compound, space group, case, functional, remark, result
"Ga-doped 4H-SiC (P6₃mc, 3.0×10²¹ cm⁻³, 6.25% of C sites substituted)", -, "r2SCAN cell dimensions of the dopant-free crystal, periodic neutral dopants, h site 4-fold coordinated by Si, local point group 3m, spin-orbit effects excluded", LAK on r2SCAN geometries, not checked against measurements, theoretical band gap of the undoped host 3.008 eV
IrAl, Pm-3m, "free-standing [111] NW (diameter 0.81 nm), 20 atoms per unit cell, composition Al10Ir10, T = 300 K, transport along the wire axis", PBEsol on rescaled r2SCAN geometries, not checked against measurements, ballistic conductance 3.63 G₀; ballistic conductance per cross-sectional area 0.545 ×10¹⁵ S/m²; ratio to the bulk's ballistic conductance per area 1.68; ratio to the bulk's conductivity (at the same constant relaxation time) 0.591
ZnInGaO4, R3m, Mn on Zn's site, DFT (r2SCAN), -, "distance from the Mn atom to its nearest neighbour, O (charge +3) 1.73 Å; displacement of the Mn atom from the lattice site (charge +3) 0.12 Å; distance from the Mn atom to its nearest neighbour, O (charge +2) 1.83 Å; displacement of the Mn atom from the lattice site (charge +2) 0.18 Å; distance from the Mn atom to its nearest neighbour, O (charge +1) 1.90 Å; displacement of the Mn atom from the lattice site (charge +1) 0.18 Å"
a-SiO2 with an OH site density of 4.1 sites/nm², -, "reaction [C4H7O2]* + HfCp(NMe2)3 → NMe2* + [C4H7O2]Hf(C5H5)(NMe2)2 (HfCp(NMe2)3 = (cyclopentadienyl)tris(dimethylamido)hafnium) at a full inhibitor layer of butanoic acid (bound by nPrCOOH + OH* → C4H7O2* + H2O; 3.4 per nm²), less one molecule per cell,, 1.45 nm² supercell, gas pressure 10 Pa", transition-state theory on optB88-vdW//r2SCAN+rVV10, not checked against measurements; a higher saddle may lie on the way; an unconfirmed saddle; one patch of a glass that a learned potential made; the by-product is still bonded; the separated products may be too high; the slab has a lower form; with estimated vibrations, "log10 of the net rate per site in s⁻¹, ignoring competing reactions (150 °C) -12.5; log10 of the net rate per site in s⁻¹, ignoring competing reactions (250 °C) -9.4; log10 of the net rate per site in s⁻¹, ignoring competing reactions (350 °C) -8.7"
the gas-phase reaction Ru(CO)4(py) → Ru(CO)3(py) + CO, -, py: pyridine, a collision-limit estimate on r2SCAN-D4//PBE0-D3(BJ), not checked against measurements, log10 of an upper bound on the high-pressure rate constant in s⁻¹ (200 °C) 3.6; log10 of an upper bound on the high-pressure rate constant in s⁻¹ (300 °C) 6.1; log10 of an upper bound on the high-pressure rate constant in s⁻¹ (400 °C) 7.8
aqueous complexation reaction [Ru(H2O)6]³⁺ + HS⁻ = [Ru(HS)(H2O)5]²⁺ + H2O, -, "ligand, in any protonation state: sulfide", r2SCAN-D4/SMD//B3LYP-D4 with 12 explicit outer waters, the same calculation in ωB97M-V/SMD missed its lab check; the method's mean absolute error on like measurements is 1.9 log units, log10 of the binding constant at 25 °C 12.1
F-terminated β-Ga2O3(010) (11.6 F/nm²), -, "ligand transfer F* + GeCl4 → Cl* + GeFCl3, which hands Cl to a top Ga atom (originally bonded to 3 F and 2 O), surface area of 1.37 nm² per cell", HSE06-D3(BJ)//r2SCAN+rVV10, "not checked against measurements; the surface is metastable, as it has a lower form", "adsorption energy before reaction (negative if bound) -0.79 eV; reaction energy (from the separated reactants to the adsorbed products, before desorption) -0.58 eV"
amorphous Si3N4 with surface densities of 4.3 NH2 and 4.3 NH per nm², -, "reaction N-H* + EtI → N-C2H5* + HI (EtI = iodoethane), A = 1.16 nm² per cell", rev-vdW-DF2//r2SCAN+rVV10, r2SCAN+rVV10 missed its lab check on barriers; its edge-sharing tetrahedra may be unusually reactive; one patch of a glass that a learned potential made; the slab has a lower form, activation barrier (from the adsorbed state) 1.17 eV; transition-state energy (relative to the separated reactants) 0.65 eV
ligand-exchange channel leading from Si(CH3)3(N(CH3)2) + Si2H6 to SiH(CH3)2(N(CH3)2) + CH3SiH2SiH3 in the gas phase, -, -, transition-state theory with Eckart tunneling on ωB97M-V//ωB97X-D3(BJ), not checked against measurements, "log10 of the reaction probability per collision (100 °C, high-pressure limit) -45.3; log10 of the reaction probability per collision (200 °C, high-pressure limit) -37.1; log10 of the reaction probability per collision (300 °C, high-pressure limit) -31.8; log10 of the reaction probability per collision (400 °C, high-pressure limit) -28.0"
reaction Hacac* → acac* + H* on Si-terminated CoSi2(111), -, "Hacac: acetylacetone (enol), acac: acetylacetonate", RPBE//rev-vdW-DF2, not checked against measurements, reaction energy (each species adsorbed separately) -0.66 eV
clean RuAl(110), -, "surface Ru atom (bonded to 6 Al and 4 Ru, and to P of the adsorbate; 0.1 Å above the adsorbate-free surface's top heavy atom) beside intact adsorbed PH3, adsorbate coverage of 1.00 per nm²", r2SCAN+rVV10, "at best metastable, as a reacted form is lower", shortest bond length Ru-Al 2.57 Å; longest bond length Ru-Al 2.66 Å; shortest bond length Ru-Ru 3.01 Å; longest bond length Ru-Ru 3.05 Å; bond length Ru-P (to the adsorbate) 2.28 Å
the gas-phase reaction Hf(CH3O)(MeCp)2(CH3) + Si(NH2)4 → Hf(NHSi(NH2)3)(MeCp)2(CH3) + CH3OH, -, second reactant: a molecular model of an amino group; surface modeled: silicon nitride, transition-state theory with Eckart tunneling on ωB97M-V//ωB97X-D3(BJ), not checked against measurements, "log10 of the rate constant in cm³ molecule⁻¹ s⁻¹ (100 °C, high-pressure limit) -25.2; log10 of the rate constant in cm³ molecule⁻¹ s⁻¹ (200 °C, high-pressure limit) -23.4; log10 of the rate constant in cm³ molecule⁻¹ s⁻¹ (300 °C, high-pressure limit) -22.2; log10 of the rate constant in cm³ molecule⁻¹ s⁻¹ (400 °C, high-pressure limit) -21.4"
bare C54-TiSi2(001), -, "surface Ti atom (bonded to H and 8 Si, and to Si of the adsorbate; 0.1 Å below the adsorbate-free surface's top heavy atom; one of 2 alike) beside reacted Si2H6 (split into 2 × SiH3 (on Si and Ti)), coverage 0.64 per nm²", RPBE ΔSCF on r2SCAN+rVV10 geometries, "its lab check passed, but had no case like this; the thin slab distorts; the surface is metastable, as it has a lower form; its calibration, in a metal, may not carry over; other products may be lower", "core-level Ti 2p3/2 binding energy (from the Fermi level, calibrated to one measured line) 453.66 eV"
(10-14) NiCl2 surface, -, "reaction Ni* + 2 Cl* + 2 CNCH3(g) → Ni vacancy + NiCl2(CNCH3)2(g) at a top Ni atom (originally bonded to 5 Cl), surface area of 1.44 nm² per cell", RPBE//r2SCAN+rVV10, not checked against measurements; another spin state is close in energy, overall reaction energy per atom removed -0.99 eV
gas-phase reaction e + VF3 → VF2 + F⁺ + 2e, -, -, CCSD(T)//ωB97X-D3(BJ), not checked against measurements, thermochemical threshold energy at 0 K 22.56 eV
a-InGaO (In:Ga = 1:1), -, "In atom (bonded to 5 O; 3.50 Å from the defect) at an O vacancy holding one H (charge +1; as H on metal; the missing O was bonded to 1 In and 3 Ga; nearest metals Ga at 1.8 Å, In at 2.0 Å, Ga at 2.5 Å, Ga at 2.7 Å and Ga at 3.0 Å)", LAK on r2SCAN geometries, "such values missed their lab check, which had only other elements; a learned potential made the glass", quadrupole coupling C_Q of ¹¹⁵In -327 MHz
splitting of surface-bound SiCl3OCH(CH2N(CH3)2)(CH3) into surface-bound SiCl2OCH(CH2N(CH3)2)(CH3) and one chlorine adatom on the NiSi(111) face terminated by both nickel and silicon, -, -, harmonic transition-state theory on optB88-vdW//rev-vdW-DF2, the same calculation in rev-vdW-DF2 missed its lab check on barriers; it probably has a faster way to split, "log10 of the forward rate constant in s⁻¹ (200 °C) 2.2; log10 of the forward rate constant in s⁻¹ (300 °C) 4.1; log10 of the forward rate constant in s⁻¹ (400 °C) 5.4; log10 of the backward rate constant in s⁻¹ (300 °C, per site at unit coverages) -5.9; log10 of the reaction probability per collision from the gas (300 °C) -1.7"
CH2-for-Se substitution in a suspended 2H-WSe2 monolayer, -, -, hybrid DFT (HSE06), "such sites, shapes and spins missed their lab check", net spin moment (charge 0) 0.0 μB; net spin moment (charge -1) 1 μB
8-formula-unit CaTiO3 perovskite supercell with 2 La substituted for Ca and 2 Sc for Ti, -, "single SQS, zero stress, space group P1, pseudocubic axes with a ≤ b ≤ c", DFT (LDA), "the same calculation in r2SCAN+rVV10 missed its lab check; the perovskite cell's tilts and polarity may come from its cation order; functionals disagree on how polar it is; the cell is polar, so this may be a frozen ferroelectric's response", soft-mode frequency along a 34 cm-1; soft-mode frequency along b 117 cm-1; soft-mode frequency along c 84 cm-1; soft-mode share of the ionic permittivity along a 0.79; soft-mode share of the ionic permittivity along b 0.12; soft-mode share of the ionic permittivity along c 0.47
[Ce(C10H12N2O8)(H2O)2]- (solvent: water), -, "distorted dodecahedral, doublet, ligand bound by 2 amine N and 4 carboxyl O; ligand, in any protonation state: ethylenediaminetetraacetate", B3LYP-D4/C-PCM with no outer waters, -, shortest bond length from Ce to the ligand's carboxyl O 2.423 Å; longest bond length from Ce to the ligand's carboxyl O 2.465 Å; shortest bond length from Ce to the ligand's amine N 2.742 Å; longest bond length from Ce to the ligand's amine N 2.752 Å; bond length from Ce to water 2.643 Å
H2 over W(110) half covered by a (2×1) O adlayer in threefold hollows, -, "adsorbed without dissociation, 0.88/nm²", r2SCAN+rVV10, "not checked against measurements; at best metastable, as a reacted form is lower in r2SCAN+rVV10", adsorption energy (negative if bound) -0.06 eV
the reaction Zn(C2H5)2F* + MoO2F* → MoO2(C2H5)F* + Zn(C2H5)F* on Mo(110), -, -, harmonic transition-state theory on rev-vdW-DF2, "this method missed its lab check on barriers; a bond is so stretched that an adsorbate may be little more than its pieces; the barrier may be far too high, as the path may not begin at the reactant's lowest pose; only an estimate, as no saddle converged", "log10 of the forward rate constant in s⁻¹ (200 °C, per site at unit coverages) 0.5; log10 of the forward rate constant in s⁻¹ (300 °C, per site at unit coverages) 2.7; log10 of the forward rate constant in s⁻¹ (400 °C, per site at unit coverages) 4.3"
gaseous SnMe(vinyl)⁻, -, "doublet, anion of: methyl(vinyl)tin", ωB97X-D3(BJ), -, shortest Sn-C distance (center to ligand) 2.196 Å; longest Sn-C distance (center to ligand) 2.234 Å; C-Sn-C angle 94 degrees
isolated neutral Hf–Pt diatomic system, -, "lowest-lying state found, measured from the free-atom dissociation limit", scalar-relativistic MP2, not checked against measurements, interaction energy (0.9 Å apart) 471.4 eV; interaction energy (1 Å apart) 279.9 eV